| Compound | Symmetry | System | Functional | Remark | Surface energy [J/m2] |
|---|---|---|---|---|---|
| tetragonal Cu2Pd5Sb | I4/mmm, No. 139 | (100) face, 6.1-Å-thick slab | HSE | doubtful: it includes the strain energy of another functional's geometry | 1.3 |
| Zr2Co2Al | Immm | (010) surface, 7.8 Å film | GGA-PBEsol | - | 2.3 |
| monoclinic In2Ni2Ca | C2/m, No. 12 | (001) face, 9.7-Å-thick slab | GGA-PBEsol | - | 1.2 |
| tetragonal ScB4 | P4/mbm, No. 127 | (100) face, 3.5-Å-thick slab | SevenNet-0 (machine-learned potential) | - | 2.1 |
| orthorhombic AlGa3BAs5 | Imm2, No. 44 | (100) face, 3.8-Å-thick slab | GGA-PBEsol | - | 0.6 |
| RuRh3 | P63/mmc | (0001) surface, 8.6 Å film | HISS | doubtful: it includes the strain energy of another functional's geometry | 2.3 |
| tetragonal CoFe4Zr5 | P4/mmm, No. 123 | (110) face, 8.9-Å-thick slab | GGA-PBEsol | - | 2.1 |
| cubic SnPtSc | F-43m, No. 216 | (110) face, 9.0-Å-thick slab | GGA-PBEsol | - | 1.4 |